1. 4H-tin disulfide in P63mc, no. 186, As-for-S substitution (site 2 of 2), 1 in 16: rev-vdW-DF2 (remark: doubtful: the moment doesn't fit the electron count, so bands are partly filled on this k-mesh) net spin moment of the cell 0.872 μB, largest spin moment on one atom 0.206 μB
2. magnesium aluminate spinel in Fd-3m, no. 227, neutral Al vacancy, 28-atom cell: DFT (r2SCAN) net spin moment of the cell 3 μB, largest spin moment on one atom 0.411 μB
3. CsCdBr3 in P63/mmc, In substituting for Cd, 1 in 6: DFT (r2SCAN) net spin moment of the cell 0.999 μB, largest spin moment on one atom 0.377 μB
4. zinc-blende ScN in F-43m, Mg substituting for Sc, 12.5% Mg: DFT-PBE net spin moment of the cell 1 μB, largest spin moment on one atom 0.111 μB
5. paramelaconite (Cu4O3), neutral O self-interstitial, 28-atom cell: DFT (r2SCAN) (remark: doubtful) net spin moment of the cell 9.797 μB
6. KNaSe in F-43m, P substituting for Se, 1 in 8: DFT (r2SCAN) net spin moment of the cell 1 μB
7. rhombohedral S7Sn4Te in R3m, no. 160, Bi-for-Sn substitution (next to 6 S), 1 in 8: revPBE+D3(BJ) (remark: doubtful: the moment doesn't fit the electron count, so bands are partly filled on this k-mesh) net spin moment of the cell 0.532 μB, largest spin moment on one atom 0.159 μB
8. orthorhombic GeO4Si in Cmmm, no. 65, N-for-O substitution (next to 1 Ge and 2 Si), under +1% of biaxial strain in the (001) plane ({001} on the underlying tetragonal axes), 12.5% N: DFT (LDA) net spin moment of the cell 0.984 μB, largest spin moment on one atom 0.547 μB
9. tetragonal O9Pb3Ti2Zr in P4mm, no. 99, Bi-for-Pb substitution (site 3 of 3), 1 in 6: TPSS (remark: doubtful) net spin moment of the cell 0.156 μB, largest spin moment on one atom 0.105 μB
10. rhombohedral AgF4Y in R-3m, no. 166, Ca-for-Y substitution, 1 in 4: DFT-PBE net spin moment of the cell 1 μB, largest spin moment on one atom 0.192 μB
11. reidite (ZrSiO4) in I41/a, V substituting for Zr, 1 in 4: DFT-PBEsol net spin moment of the cell 1 μB, largest spin moment on one atom 0.868 μB
12. K4SnTe4 in P-43m, neutral Sn vacancy, 36-atom cell: DFT-PBEsol net spin moment of the cell 4 μB, largest spin moment on one atom 0.266 μB
13. NbWS4 in P-6m2, V substituting for Nb, 1 in 4: PBE+D3(BJ) (remark: doubtful) net spin moment of the cell 1.631 μB
14. rhombohedral scandium aluminate (ScAlO3) in R32, no. 155, F-for-O substitution (next to 2 Al), 16.7% F: SCAN net spin moment of the cell 1 μB, largest spin moment on one atom 0.404 μB
15. rhombohedral AlGaO3 in R3c, no. 161, Ge-for-Al substitution, 25% Ge: DFT-PBE (remark: doubtful: the moment doesn't fit the electron count, so bands are partly filled on this k-mesh) net spin moment of the cell 0.611 μB, largest spin moment on one atom 0.171 μB
16. hexagonal AgO2Y in P63/mmc, no. 194, Mg-for-Ag substitution, under +1.2% of biaxial strain in the (0001) plane (on the ordered crystal's own axes), 1 in 8: DFT-PBE net spin moment of the cell 0.939 μB, largest spin moment on one atom 0.052 μB
17. WMoS4 in P-3m1, neutral W interstitial, 36-atom cell: r2SCAN+rVV10 (remark: doubtful: the moment doesn't fit the electron count, so bands are partly filled on this k-mesh) net spin moment of the cell 3.125 μB, largest spin moment on one atom 1.176 μB
18. monoclinic HfO8Ti2V in P2/m, no. 10, neutral O self-interstitial, 24-atom cell: DFT-PBEsol net spin moment of the cell 1.999 μB, largest spin moment on one atom 0.943 μB
19. trigonal InN2Sc in P3m1, no. 156, C-for-N substitution (next to 3 In and 1 Sc), under +3.6% of biaxial strain in the (0001) plane, 1 in 18: DFT-PBE net spin moment of the cell 1 μB, largest spin moment on one atom 0.423 μB
20. monoclinic AlGa3InN5 in Cm, no. 8, neutral Ga vacancy (site 3 of 3), 30-atom cell: DFT-PBE net spin moment of the cell 3 μB, largest spin moment on one atom 0.460 μB
21. tetragonal AlInN2 in I-42d, no. 122, neutral N vacancy, 32-atom cell: DFT-PBE (remark: doubtful) net spin moment of the cell 0.087 μB, largest spin moment on one atom 0.010 μB
22. trigonal HfSe4Zr in P-3m1, no. 164, neutral Cu in an interstitial position, 24-atom cell: SCAN (remark: doubtful) net spin moment of the cell 0.013 μB, largest spin moment on one atom 0.002 μB
23. monoclinic CdMgO6Zn4 in Cm, no. 8, neutral Zn vacancy (site 3 of 4), 36-atom cell: DFT-PBE net spin moment of the cell 1.909 μB, largest spin moment on one atom 0.268 μB
24. BrGaS, As-for-S substitution in a sheet, 25% As: PBEsol+D3(BJ) (remark: doubtful) net spin moment of the cell 0.000 μB, largest spin moment on one atom 0.000 μB